Crystal; Symmetry; Method; Result
tetragonal Ag₂Sc₃Zn; #123; r2SCAN; "shortest Sc–Zn distance 2.89 Å; shortest Sc–Ag distance 2.94 Å"
tetragonal BNRhSr; #129; r2SCAN; "shortest B–N distance 1.38 Å; shortest Rh–B distance 2.28 Å; shortest Sr–N distance 2.63 Å"
orthorhombic AgAsMoO₆; #19; r2SCAN; "shortest As–O distance 1.67 Å; shortest Mo–O distance 1.71 Å; shortest Ag–O distance 2.29 Å"
orthorhombic C₄Ni₁₃Tm₄; #65; r2SCAN; "nearest-neighbour C–C distance 1.36 Å; shortest Ni–C distance 1.85 Å; nearest-neighbour Ni–Ni distance 2.38 Å; shortest Tm–Ni distance 2.60 Å"
monoclinic BO₄V₂; #14; r2SCAN+U; "shortest B–O distance 1.35 Å; shortest V–O distance 1.98 Å"
orthorhombic CNpO₅; #44; r2SCAN+rVV10; "shortest C–O distance 1.27 Å; shortest Np–O distance 1.74 Å"
triclinic C₁₄H₁₄N₄O₂; #2; r2SCAN+rVV10; "shortest C–H distance 1.08 Å; shortest C–O distance 1.22 Å; shortest C–N distance 1.32 Å; nearest-neighbour C–C distance 1.39 Å"
tetragonal Ba₂CaCl₂O₂; #139; r2SCAN; "shortest Ca–O distance 2.25 Å; shortest Ba–O distance 2.83 Å; shortest Ca–Cl distance 2.84 Å"